Computed values

[r²SCAN+SOC] Ti2TaNbAl12 (P4/mmm), Hg substituting for Al (next to 8 Al and 4 Nb), 4.17% Hg: density of states within about 0.4 eV of the Fermi energy = 0.332 states/eV per atom
[r²SCAN+SOC] BaRh6Ge4 (P-6m2), neutral point defect N_i, 33-atom cell: density of states within about 0.4 eV of the Fermi energy = 0.388 states/eV per atom
[PBEsol] (001) CaSe2O5 surface (C2/c), 8.0 Å film: surface energy per unit area = 0.2 J m⁻²
[HSE06] (10-10) MnCoGe surface (P63/mmc), 10.4 Å film (remark: doubtful: it includes the strain energy of another functional's geometry): surface energy per unit area = 1.4 J m⁻²
[r2SCAN] SrLaAg2Ge2 (P-3m1), neutral point defect V_Ag, 24-atom cell: average outward displacement of the defect's nearest neighbors = 0.042 angstrom, largest atomic shift in the host crystal = 0.076 angstrom
[HSE06] YHBrI, freestanding sheet: theoretical maximum gap around the Fermi energy = 4.422 eV, theoretical occupied-unoccupied gap = 4.422 eV
[vdW-DF-cx] Mn5NiS8 (I-4m2), point defect Fe_Mn (4-fold site), 1 in 10 (remark: doubtful: it includes the strain energy of another functional's geometry): substitutional energy = 0.1 eV
[sX-LDA] (100) Ba2Sr2P2O surface (I4/mmm), 4.8 Å film: theoretical direct gap E_g,dir = 0.972 eV
[optPBE-vdW] MgZn3SeSTe2 (C2): volume per atom = 27 Å3/atom
[PBEsol] (100) CeFe2P2 surface (I4/mmm), 7.6 Å film: surface energy per unit area = 1.9 J m⁻²
[GW (G0W0 from PBE)] TaNb3S10 (P1): theoretical bandgap = 0.9 eV
[r2SCAN] Ti6Rh7Al16 (Fm-3m), point defect Cu_Rh (site 1 of 2), 1 in 7: substitutional energy = 1.5 eV